DFT results

When ordered Sn0.5Si0.5O2 (Pmn21, orthorhombic) (biaxial ε∥ = +2.4%, (001) plane) is calculated with PET-MAD-S 1.6 (machine-learned potential), the cell volume per atom is 10 Å3/atom.